Simulation summary

- tetragonal WSi2 (I4/mmm), neutral W vacancy, 27-atom cell, W-rich: PBE defect formation energy 3.18 eV
- 9R Li (R-3m, No. 166), neutral vacancy (site 1 of 2), 48-atom simulation cell, with respect to the elemental phases: MEAM (force field) defect formation energy 0.49 eV
- w-BN, neutral B vacancy, 36-atom cell, B-rich growth conditions: PBEsol defect formation energy 8.11 eV
- 2H-Ag, neutral Ag self-interstitial, 36-atom simulation cell, with respect to the elemental phases: EAM (force field) defect formation energy 4.00 eV
- PbCdSnTe3 (P3m1, No. 156), neutral Pb self-interstitial, 24-atom simulation cell, with respect to the elemental phases: r²SCAN (remark: doubtful) defect formation energy 1.58 eV
- TlBi2 (P6/mmm, No. 191), neutral Bi-on-Tl antisite defect, 36-atom cell, Bi-rich growth conditions: PET-MAD-S 1.6 (machine-learned potential) defect formation energy 0.64 eV
- SnSSe (P63mc, No. 186), neutral S-on-Se antisite defect, biaxial ε∥ = +1.6%, (0001) plane in the ordered lattice's basis, cell size 24 atoms, μi at pure-element values: MS2 (remark: doubtful: it includes the strain energy of another functional's geometry) defect formation energy -0.19 eV
- ordered MgGe0.5Si0.5O3 (R3, No. 146), neutral Mg vacancy (site 2 of 2), 40-atom simulation cell, with respect to the elemental phases: PBE defect formation energy 8.33 eV
- Sb2SSeI2 (Pmn21, No. 31), neutral S self-interstitial, 24-atom simulation cell, with respect to the elemental phases: r²SCAN+D4 (remark: doubtful: it includes the strain energy of another functional's geometry) defect formation energy 1.43 eV
- Ge3SiO8 (C2/m), neutral O vacancy (site 3 of 3), 36-atom cell, from the pure elements: PBEsol defect formation energy 4.48 eV
- ordered InP0.6As0.4 (Cm, No. 8), neutral P vacancy (site 1 of 2), 30-atom simulation cell, with respect to the elemental phases: r²SCAN defect formation energy 2.92 eV
- TiMoC (P3m1), neutral C vacancy, 27-atom cell, from the pure elements: PBEsol defect formation energy 2.33 eV
- ordered Ba0.5Sr0.5F2 (Pmn21, No. 31), neutral Sr vacancy, 24-atom simulation cell, with respect to the elemental phases: PBE defect formation energy 12.64 eV
- ordered PbS0.5Se0.5 (R-3m, No. 166), neutral S vacancy, 28-atom simulation cell, with respect to the elemental phases: r²SCAN defect formation energy 2.46 eV
- Hf2TiC3 (P-3m1, No. 164), neutral Ti-on-Hf antisite defect, 24-atom simulation cell, with respect to the elemental phases: r²SCAN+rVV10 (remark: doubtful: it includes the strain energy of another functional's geometry) defect formation energy 0.53 eV
- C15 ZrMo2 (Fd-3m), neutral B interstitial, 24-atom cell, Zr-rich: PBEsol defect formation energy 1.32 eV